Computed values

CCSD(T)//PBE0-D3(BJ) gives the gas-phase reaction InMe2(CH2SiMe3) → InMe2 + CH2SiMe3 (remark: not checked against measurements) a bond dissociation enthalpy at 298 K of 275.4 kJ mol⁻¹.